Computed values

1. CO adsorbed on bare α-quartz SiO2(0001), closed by siloxane bridges, coverage 0.70 per nm², intact: RPBE-D3//r2SCAN+rVV10 (remark: not checked against measurements) energy of adsorption, negative when adsorption is favorable -0.15 eV
2. one Cd atom on free-standing graphene with a four-atom hole (one C and its three neighbours) whose 6 rim atoms each carry one H: HSE06+rVV10 on r2SCAN+rVV10 geometries (remark: not checked against measurements; assumes that the spin changes freely) penetration barrier through the sheet from the landing site 2.61 eV
3. the reaction MoF6* → MoF5* + F* on Si-terminated Mo3Si(110): harmonic transition-state theory on r2SCAN+rVV10//rev-vdW-DF2 (remark: the same calculation in rev-vdW-DF2 missed its lab check on barriers; the barrier may be too low, as DFT didn't follow the whole path) log10 k_fwd (s⁻¹) at 200 °C 1.5, log10 k_fwd (s⁻¹) at 300 °C 3.2, log10 k_fwd (s⁻¹) at 400 °C 4.4, log10 of the site-normalized backward rate constant in s⁻¹ at unit coverages, 300 °C -4.9, reactive sticking coefficient at 300 °C (log10) 0.0
4. third transition state in the aqueous cleavage of the Si-O bond of Si(OSiH3)2F-OSiH3 (a cluster model of SiO2) by water (helped by H3PO4), 3 further explicit waters, etchant at 1 mol/L, associative path; at this point: H transfer: ωB97M-V/SMD//B3LYP-D4 WBI of the Si–O bond to the leaving group 0.44, central Si atomic charge (IAO) 1.91 e, q_IAO(leaving O) -0.91 e
5. O1 Zn1, arsenic incorporated on the zinc sublattice, charge +1, no free-carrier scattering, 1e20 defects/cm³, averaged over directions: PBEsol (partly with r2SCAN force constants) + T-matrix and Boltzmann transport (remark: the same calculation in r2SCAN missed its lab check on dopants that give free carriers; the defect's scattering is probably a little low; rough, as an atom is too loosely held to be harmonic; rough, as it relaxed to another structure than r2SCAN's; that move may be an artifact of one k-point) lattice thermal conductivity suppression (1 − κL/κL,0) at room temperature 62 %, Δ(1/κ) at room temperature 35 m K/kW
6. gaseous Fe(CO)3, name: tricarbonyliron: r2SCAN-D4//ωB97X-D3(BJ) (remark: the singlet is spin-contaminated, so the true gap is probably about twice this) E(singlet) − E(triplet) 0.44 eV
7. additional Bi atom in F-doped silica glass (SiOF) with 7% F, charge +2, Fermi level at mid-gap, mean over cells' lowest sites: PBEsol on r2SCAN geometries (remark: not checked against measurements; the glass is a bond-switching model) solution energy referenced to bulk Bi 4.28 eV, solution energy relative to an isolated Bi atom 1.38 eV
8. Ti(cyclo[CCHCHCHCHCH])(C6H6) adsorbed on Al-terminated Al3Ti(110): optB88-vdW//rev-vdW-DF2 (remark: the same calculation in rev-vdW-DF2 missed its lab check) formation energy E_f with respect to solid titanium and gaseous CH4 and H2 11.40 eV